Compound; Symmetry; Case; Method; Remark; Result
In2TeS2; I41md; at 600 K; r²SCAN+rVV10; -; "lattice thermal conductivity along the a axis 0.80 W m-1 K-1; κL along b 0.80 W m-1 K-1; lattice thermal conductivity along the c axis 0.82 W m-1 K-1"
monoclinic RhNiY2O6; P21/c, no. 14; at 600 K; r²SCAN+U; -; "phonon thermal conductivity 2.8 W m-1 K-1; isotope-pure lattice thermal conductivity (LTC) 2.8 W m-1 K-1; κph with boundary scattering for 100 nm grains 2.3 W m-1 K-1; lattice thermal diffusivity 0.81 mm²/s; CV per unit volume 3.46 MJ/(m³ K); heat-capacity-weighted relative anharmonic linewidth (% of phonon frequency) 4.3"
trigonal SnCs2As2O6; P-3m1, no. 164; at 600 K; r2SCAN; -; "lattice thermal conductivity along the a axis 1.8 W m-1 K-1; κL along b 1.8 W m-1 K-1; lattice thermal conductivity along the c axis 0.38 W m-1 K-1"
monoclinic MnAsS4; C2/m, no. 12; at 600 K; r²SCAN+rVV10; "metallic, and in good metals electrons carry most of the heat; the lattice part leaves out scattering by electrons, so may be too high"; "phonon thermal conductivity 7.1 W m-1 K-1; isotope-pure lattice thermal conductivity (LTC) 7.1 W m-1 K-1; κph with boundary scattering for 100 nm grains 5.1 W m-1 K-1; lattice thermal diffusivity 3.4 mm²/s; CV per unit volume 2.09 MJ/(m³ K); heat-capacity-weighted relative anharmonic linewidth (% of phonon frequency) 2.1"